Computed values

PBEsol gives cubic perovskite potassium trifluoronickelate an ion-to-ion electron-transfer cost over the orbitals' spread due to hopping of 4.95.